DFT (PBE) predicts that Cs2RbI3 in I4/mmm has a bulk modulus K of 9 GPa.
MS2 gives NiPtSi4 in R-3m (remark: doubtful: it includes the strain energy of another functional's geometry) an enthalpy of formation of -0.20 eV/atom.
DFT (PBEsol) predicts that CoFeSb4 in P2/m has a ⟨dNN⟩ (Fe site, 6-fold coordination) of 2.535 Å.
GLLB-SC predicts that SnSiO4 in Pmma (at 1.5 GPa) has a theoretical E_gap of 5.39 eV.
DFT (PBEsol) gives CoNiSi in F-43m a ρ of 6.511 g cm⁻³, a mean NN distance of 2.294 Å, a cell parameter a of 5.297 Å and a ⟨dNN⟩ (Co site, 4-fold coordination) of 2.294 Å.
r2SCANh predicts that H2KLiTe2 in Pm has a theoretical Eg (direct) of 3.251 eV.
DFT (PBE) predicts that wurtzite CdS in P63mc has an enthalpy of formation of -0.65 eV/atom. In experiments on it, the formation enthalpy is -149.6 kJ/mol (greenockite, 298.15 K).
DFT-LDA gives Cu2ZnGeTe4 in I-42m (+0.8% biaxial strain in the (001) plane) a total energy per atom referenced to zero strain of 0.695 meV/atom and an average of the two in-plane principal stresses (tension taken as positive) of 0.564 GPa.
DFT (PBEsol) predicts that Cd2Zn3SeTe4 in R3m (-0.8% uniaxial strain along [1-100]) has an electron effective mass m* of 0.07 mₑ.
DFT (PBE) predicts that BrClLiNa in R3m (under uniaxial strain of -2.25% in the [0001] direction) (remark: without LO-TO splitting) has an ω_max(Γ) of 288 cm^-1.
PET-MAD-S 1.6 (machine-learned potential) gives OZr3 in R32 (shear strain of +2.25% between the [0001] and [1-100] directions) a total energy per atom referenced to zero strain of 2.097 meV/atom and a stress in shear of 1.599 GPa.
PBE+D3(BJ) gives GaSn11 in Cm ((001) plane strained biaxially by -0.8%) a DOS within ~0.4 eV of EF of 0.461 states/eV per atom.